First-principles data

We ran DFT-r2SCAN on an N vacancy with added H and F near the interface of Si3N4 on the polar faces of GaN (1.4 Å into the GaN from interface 1, the Ga face, (0001), of GaN against Si3N4) (remark: one site in one model; not checked against measurements) and found that its binding energy of H and F relative to the free atoms (positive = bound), charge +3 in initial and final configurations is 9.81 eV, its binding energy of H and F relative to the free atoms (positive = bound), charge +2 in initial and final configurations is 8.01 eV, its binding energy of H and F relative to the free atoms (positive = bound), charge +1 in initial and final configurations is 6.72 eV, its binding energy (positive if bound) relative to a free H atom and a free F atom (Fermi level at the VBM of GaN) is 9.61 eV, its binding energy (positive if bound) relative to a free H atom and a free F atom (Fermi level at mid-gap of GaN) is 7.24 eV and its binding energy (positive if bound) relative to a free H atom and a free F atom (Fermi level at the CBM of GaN) is 6.72 eV. When an O vacancy with added H and F near the interface of Al2O3 on GaN(0001) (Ga-face (0001) GaN/a-Al2O3 interface 1, 0.8 Å into the Al2O3) is calculated with DFT-r2SCAN (remark: one site in one model; not checked against measurements), the binding energy of H and F relative to the free atoms (positive = bound), charge 0 in initial and final configurations is 8.00 eV and the binding energy (positive if bound) relative to a free H atom and a free F atom (Fermi level at the CBM of GaN) is 8.00 eV. When an O vacancy with added H and F near the interface of amorphous Al2O3 on amorphous SiO2 (d_int = 0.6 Å (in a-Al2O3, from interface #1)) is calculated with HISS (remark: one site in one model; a lower structure may be missing; includes a wider rearrangement of the stack; not checked against measurements), the binding energy of H and F relative to the free atoms (positive = bound), charge +2 in initial and final configurations is 8.78 eV, the binding energy relative to free H and F atoms, positive for bound, Fermi level at the valence-band edge (EF = E_VBM) of amorphous Al2O3 is 8.78 eV and the H+F co-passivation binding energy relative to one free atom of each (positive if bound), Fermi level at the center of the amorphous Al2O3 bandgap is 8.78 eV.